* NbV5C2N4 in Amm2, no. 38: DFT (PBEsol) elastic-constant Debye temperature TD 778.0 K
* ZrSe2 in P21/m: DFT (PBEsol) elastic-constant Debye temperature TD 269.7 K